body-centered tetragonal In(101) surface, 10.8 Å thick film / DFT (PBEsol) / work function: 3.81 eV; vs experiment: In (I4/mmm): work function = 4.1 eV
tetragonal Mg4Sb2O(001) surface (I4/mmm), 7.2 Å thick film / DFT (PBEsol) / work function: 4.20 eV
tetragonal Fe2CoNi(110) surface (P4/mmm), 8.2 Å thick film / revPBE / work function: 4.40 eV
TaNbC2 (P-6m2), (11-20) surface, 7.4 Å film / DFT (PBEsol) / work function: 4.15 eV
Heusler NbRu2Al(110) surface, 8.7 Å thick film / DFT (PBEsol) / work function: 4.58 eV
MnP-type WP (Pnma), (100) surface, 5.7 Å film / DFT (PBEsol) / work function: 5.09 eV
orthorhombic FeCo2Pt(110) surface (Pmmm), 6.3 Å thick film / DFT (PBEsol) / work function: 5.19 eV
tetragonal TaAs(100) surface (I41md), 6.9 Å thick film / DFT (PBEsol) / work function: 4.84 eV
tetragonal Nb2VCN2(110) surface (I4/mmm), 8.6 Å thick film / r2SCAN meta-GGA / work function: 3.27 eV
rhombohedral CoPt2NiSi2(11-20) surface (R3m), 3.9 Å thick film / DFT-LDA / work function: 4.70 eV
B2 MgAu(110) surface, 9.3 Å thick film / DFT (PBE) / work function: 4.11 eV
rock salt YSb(110) surface (Fm-3m), 6.5 Å thick film / optB88-vdW / work function: 3.80 eV